DFT results

Formula, Space group, System, Functional, Remark, Result
In3GaTeSe3, Pm, "2D sheet, 1L nanosheet", DFT-LDA, -, mean electron effective mass 0.16 m_e
Mg2SiO4, P-3m1, "Pt substituting for Mg (site 2 of 2), 1 in 12", r2SCAN meta-GGA, -, net spin moment of the cell 2 μB; largest spin moment on one atom 1.300 μB
YPt2Cu2, I4/mmm, "(100)-oriented surface, 3.7 Å thick", HSE12s, -, work function 4.1 eV
SnGe2, I41/amd, -, N12, -, density of states within about 0.2 eV of the Fermi level 0.077 states/eV per atom
Ba2MgS2I2, I4/mmm, -, N12, -, volume 31 Å³/atom
LiO2Cl, -, "Br atom occupying a Cl lattice site in a sheet, sublattice concentration 1/8", r2SCAN meta-GGA, doubtful, ionization energy 5.5 eV
Ca2PdIn, P4/mmm, -, HSE06 hybrid DFT, -, density of states within about 0.4 eV of the Fermi level 0.431 states/eV per atom
CsNa2P, Pmmn, -, r2SCAN meta-GGA, -, lattice constant a 4.972 Å; lattice constant b 6.980 Å; lattice constant c 7.368 Å